A Zn atom (bonded to 4 O; 3.98 Å from the defect) at interstitial H (charge -1; as a hydroxyl; nearest metals Ga at 2.4 Å, Ga at 2.5 Å, Zn at 2.5 Å, Zn at 3.2 Å and In at 3.4 Å) in amorphous InGaZnO4 of low density (4.75 g/cm³) was studied in LAK on r2SCAN geometries (remark: such values missed their lab check; a learned potential made the glass; metals trap two of the electrons, and in HSE06 such forms are almost never as stable as charge +1; includes a lasting rearrangement of the glass), where its quadrupole coupling C_Q of ⁶⁷Zn equals 21.7 MHz. Within ωB97M-V//r2SCAN+rVV10, the reaction RuO2(OH)(μ-O)* + H2 → RuHO2(μ-O)* + H2O on methylated amorphous SiO2 (a model of SiOCH), with 2.8 Si-CH3 and 1.4 OH per nm², carrying the product of C-H* + RuO4 → C-(RuO4·H)* (in-plane cell area 1.45 nm²) (remark: not checked against measurements; one patch of a glass that a learned potential made; the gaseous product is hardly bound there; the slab may have a lower form) is found to have a reaction energy (from the separated reactants to the adsorbed products) of 0.16 eV.